Q: What does r2SCAN give for SnCoMn$_{2}$(1 1 2) surface (No. 44) (remark: on the second side of (112), nearest to Co and Mn)?
A: The E$_{ads}$(dissociated NH$_{3}$, adjacent fragments, r2SCAN) is -1.16 eV.

Q: What does HSE06 give for TiGe2O6 (Pbcn)?
A: The theoretical smallest direct gap is 4.27 eV and the theoretical band gap including spin-orbit coupling is 4.22 eV.

Task: estimate the r²SCAN+U+rVV10 result for chromium oxide trifluoride (No. 76).
Answer: net magnetization 0.2 μB/atom

Q: What does r²SCAN+rVV10 give for Sc$_{2}$SrS$_{4}$ (No. 63)?
A: The mass density is 3.37 g/cm3, the E$_{compound}$ − E$_{competing}$ phases is 27 meV atom⁻¹ and the energy of cohesion is 5.55 eV/atom.